DFT results

compound; case; functional; remark; mixing energy relative to isostructural MgSbSe3 and MgSbS3 sheets [meV per atom]
Mg2Sb2Se5S; sheet; PBE+D3; doubtful: it includes the strain energy of another functional's geometry; 0.700